First-principles data

DFT-PBEsol run on anatase TiO2:Gd,F (1 Gd replacing Ti, 1 F replacing O, 16-formula-unit cell), lowest arrangement found, stress-free, space group Pm, the ideal anatase cell's axes a ≤ b (remark: not checked against measurements; functionals give different space groups; the cell is polar, so this may be a frozen ferroelectric's response; includes local shifts around the defects) finished: ionic polarization calculated from formal charges = 2.3 μC/cm2
r2SCAN+rVV10 run on β-Si3N4(0001) with 6.0 NH2 and 6.0 NH per nm², band of the antisymmetric N-H stretch of weakly hydrogen-bonded NH2 bonded to Si (one mode per cell) at the reacting site after the step N-HfCl3* + N2H4 → N-HfCl2(NHNH2)* + HCl (earlier: HfCl4 binds at N-H and loses Cl as HCl), 1.5 nm² cell (remark: such values missed their lab check in r2SCAN+rVV10; the product may have lower forms; rough for a hydrogen-bonded group) finished: anharmonic frequency (Morse estimate) = 3444 1/cm
r2SCAN+rVV10 run on P42/nmc tetragonal HfO2, Gd on 6.25% of cation sites, compensating O vacancies on 1.56% of O sites, clamped to the polar phase's (111) plane at 0% biaxial strain, in its own lowest orientation, one quasi-random Hf30Gd2O63 cell (remark: this method missed its lab check; the tetragonal cell is distorted, and is tetragonal only on average) finished: total energy relative to the ferroelectric orthorhombic (Pca2_1) film = 38.8 meV per formula unit
r2SCAN-D4/SMD//B3LYP-D4 run on neutral Si–O bond hydrolysis in SiF3–OSiH3 (SiO2 cluster model) in water, no further explicit waters, etchant at 1 mol/L, associative path (remark: this method missed its lab check) finished: ΔG‡ at 25 °C (maximum rise in G from the reactants or any prior minimum) = 103.1 kJ mol⁻¹, log10 k (Eyring, per bond, k in s⁻¹, 25 °C, pure water) = -5.3
PBE0-D3(BJ)//ωB97X-D3(BJ) run on the gas-phase ligand exchange SiHCl(CH2CH3)2 + Zn(C2H5)2 → SiH(CH2CH3)3 + Zn(C2H5)Cl (remark: not checked against measurements) finished: enthalpy of activation at 298 K (singlet pathway, from separated reactants) = 91.7 kJ mol⁻¹
PW6B95-D3(BJ)//ωB97X-D3(BJ) run on reactant complex of the gas-phase abstraction ScCp2Cl + SiH3 → ScCp2 + SiH3Cl, doublet (remark: not checked against measurements) finished: 298 K enthalpy referenced to the isolated reactants = -50.8 kJ mol⁻¹
r2SCAN+rVV10 run on a 6-atom Pd cluster on bare NiAl(110), unreacted with the surface (remark: this method missed its lab check; a larger cell may hold a lower, longer shape) finished: relative energy of the upright or heaped isomer with respect to the flat-lying isomer = 0.74 eV
TASK on r2SCAN geometries run on GaP:Ge (F-43m, N_Ge = 3.9×10²⁰ cm⁻³, 1.56% of Ga sites), periodic array of neutral dopants, at the undoped r2SCAN lattice, no spin-orbit coupling (remark: not checked against measurements; its carriers are neither clearly free nor bound) finished: host-core-aligned shift of the valence band maximum (VBM) with doping = -0.015 eV, unfolded spectral weight of the valence band maximum = 100 %, Ge contribution to the valence band maximum = 0.2 %, valence band edge spin splitting (minority minus majority) = 0.001 eV